Calculated properties

At the DFT (LDA) level, P42/nmc tetragonal HfO₂ containing 6.25% scandium and 3.12% tungsten on the metal sites (σ = 0, single SQS configuration, Hf₂₉Sc₂WO₆₄) (remark: the same calculation in r2SCAN+rVV10 missed its lab check; linear only in small fields; functionals disagree widely) shows a direction-averaged clamped-strain static permittivity of 57.8, a lowest principal low-frequency permittivity at constant strain, electronic plus ionic of 19.7, an intermediate principal static dielectric constant (strain-clamped) of 61.4 and a largest principal static dielectric constant at fixed strain of 92.2.
At the DFT (LDA) level, TiO₂:Sc,Cl (rutile, 1 Sc_Ti + 1 Cl_O in 8 f.u.) (clamped single-domain crystal at 0 K, lowest-energy atomic arrangement found, optimized at zero stress, space group Cm, referred to ideal rutile axes a ≤ b) (remark: the same calculation in r2SCAN+rVV10 missed its lab check; the cell is polar, so this may be a frozen ferroelectric's response; undoped rutile TiO2 comes out much too soft) shows a mean static dielectric constant ε0 of 81.1, a static dielectric constant along a of 100, a static permittivity εb of 82.4 and an εc(0) of 60.5.
According to DFT-HSE06, Hf₀.₇₅Zr₀.₂₅O₂ with the monoclinic P21/c structure, La acceptors on 12.5% of the cation sublattice, O-site vacancies (3.12%) providing charge compensation (σ = 0, single SQS configuration, Hf₂₁Zr₇La₄O₆₂) has a direction-averaged clamped-strain static permittivity of 18.8, a lowest principal low-frequency permittivity at constant strain, electronic plus ionic of 16.5, an intermediate principal static dielectric constant (strain-clamped) of 19.2 and a largest principal static dielectric constant at fixed strain of 20.9.
At the DFT (LDA) level, polar orthorhombic (Pca21) ZrO2 with Sr on 6.25% of the cation sites and compensating vacancies on 3.12% of the O sites ((001) film at +2% biaxial strain, one quasi-random Zr30Sr2O62 cell) (remark: not checked against measurements) shows a direction-averaged clamped-strain static permittivity of 27.1, a κ along the surface normal of the film (static, fixed strain) of 29.2, a tr(ε∞)/3 of 5.35, a static dielectric tensor component ε11 at fixed strain, with 1 along the long axis a of 23.4, a static dielectric constant along b at fixed strain of 28.8 and an ε33^S (static, polar axis c) of 29.2.
At the DFT-PBEsol level, CaZrO₃ crystallized in a perovskite lattice (film with -3% equibiaxial strain in the (001) plane, P21/m symmetry, axes apc ≤ bpc, monodomain, cell fully clamped, 0 K) (remark: not checked against measurements) shows a mean static dielectric constant ε0 of 41.2, a static εr perpendicular to the film surface of 50.8, a static dielectric constant along a of 22.6, a static permittivity εb of 50.0 and an εc(0) of 50.8.
According to r²SCAN+rVV10 with PBEsol's Born charges and ε∞, anatase TiO2 with 1 N for O and 1 F for O in 8 formula units (lowest arrangement found, stress-free, space group Cmm2, the ideal anatase cell's axes a ≤ b, single domain at 0 K and fixed strain) (remark: this method missed its lab check) has a mean static dielectric constant ε0 of 46.5, a static dielectric constant along a of 52.6, a static permittivity εb of 60.6 and an εc(0) of 26.2.
At the DFT-PBEsol level, Hf₀.₅Zr₀.₅O₂:(Y,F) in the polar Pca2₁ phase, 6.25% cation-site Y and 3.12% anion-site F (σ = 0, single SQS configuration, Hf₁₅Zr₁₅Y₂O₆₂F₂) shows a direction-averaged clamped-strain static permittivity of 23.7, a static dielectric tensor component ε11 at fixed strain, with 1 along the long axis a of 20.8, a static dielectric constant along b at fixed strain of 25.7 and an ε33^S (static, polar axis c) of 24.6.
According to DFT (LDA), ZrO₂ with the monoclinic P21/c structure, Be acceptors on 3.12% of the cation sublattice, O-site vacancies (1.56%) providing charge compensation (in-plane lattice fixed to the polar phase's (001) plane at 0% biaxial strain, most stable orientation of this phase, one Zr₃₁BeO₆₃ special quasirandom structure) (remark: not checked against measurements) has a direction-averaged clamped-strain static permittivity of 19.2, a strain-clamped static relative permittivity normal to the film, longest cell axis out of plane and unique twofold axis in plane of 16.0, a tr(ε∞)/3 of 5.22, a lowest principal low-frequency permittivity at constant strain, electronic plus ionic of 15.8, an intermediate principal static dielectric constant (strain-clamped) of 20.6 and a largest principal static dielectric constant at fixed strain of 21.2.
At the DFT-PBEsol level, tetragonal (P42/nmc) Hf0.5Zr0.5O2 with uncompensated vacancies on 3.12% of the O sites (clamped to the polar phase's (111) plane at 0% biaxial strain, in its own lowest orientation, one quasi-random Hf16Zr16O62 cell) (remark: the same calculation in r2SCAN+rVV10 missed its lab check) shows a direction-averaged clamped-strain static permittivity of 64.3, a clamped out-of-plane static dielectric constant, with the fourfold axis tilted about 55° from the normal of 70.0, a lowest principal low-frequency permittivity at constant strain, electronic plus ionic of 19.2, an intermediate principal static dielectric constant (strain-clamped) of 75.1 and a largest principal static dielectric constant at fixed strain of 98.6.
At the DFT (LDA) level, perovskite-phase SrTiO₃ with Ca occupying 6 of the Sr sites in 8 formula units (single SQS realization, relaxed to zero stress then held at constant strain, P42mc symmetry, a ≤ b ≤ c in the pseudocubic frame, monodomain state at 0 K) (remark: the same calculation in r2SCAN+rVV10 missed its lab check; the perovskite cell's tilts and polarity may come from its cation order; the cell is polar, so this may be a frozen ferroelectric's response; omits the quantum motion that keeps real SrTiO3 non-polar) shows a mean static dielectric constant ε0 of 106, a static dielectric constant along a of 135, a static permittivity εb of 135 and an εc(0) of 47.6.
According to r²SCAN+rVV10 with PBEsol's Born charges and ε∞, perovskite-phase SrTiO₃ with Zr occupying 1 of the Ti sites in 4 formula units (single-domain (110) thin film, +2% in-plane biaxial strain, P1 structure, pseudocubic notation with a ≤ b, 0 K, strain held fixed) (remark: this method missed its lab check; for one orientation of the dopants; the cell is polar, so this may be a frozen ferroelectric's response; omits the quantum motion that keeps real SrTiO3 non-polar) has a mean static dielectric constant ε0 of 66.6, a static εr perpendicular to the film surface of 74.7, a static dielectric constant along a of 83.6, a static permittivity εb of 69.8 and an εc(0) of 46.3.
At the DFT-PBEsol level, anatase-type TiO₂ doped with 1 Ti-site La and 1 O-site F per 16 formula units (lowest arrangement found, stress-free, space group Pm, the ideal anatase cell's axes a ≤ b, single domain at 0 K and fixed strain) (remark: the same calculation in r2SCAN+rVV10 missed its lab check; the cell is polar, so this may be a frozen ferroelectric's response) shows a mean static dielectric constant ε0 of 45.9, a static dielectric constant along a of 56.4, a static permittivity εb of 54.0 and an εc(0) of 27.3.